Experimentally, CaMgC2O6 (R-3) has a formation enthalpy of -558.8 kcal/mol (298 K). LDA gives dolomite (CaMgC2O6) a formation energy from the elements of -2.40 eV per atom.